At the DFT (r2SCAN) level, an In atom (neighbours O at 2.04, 2.16, 2.16 and 2.24 Å; H at 1.82 Å; nearest metal In at 3.04 Å; 1.66 Å from the defect) at an O vacancy holding one H (charge +1; as H on metal; the missing O was bonded to 2 In and 1 Zn; nearest metals In at 1.7 Å, In at 2.4 Å, Ga at 3.1 Å, Zn at 3.3 Å and In at 3.6 Å) in low-density amorphous InGaZnO4 (4.75 g/cm³) (remark: such values missed their lab check, which had only other elements; a learned potential made the glass) shows a quadrupole coupling C_Q of ¹¹⁵In of -298 MHz and a field-gradient asymmetry η of 0.64.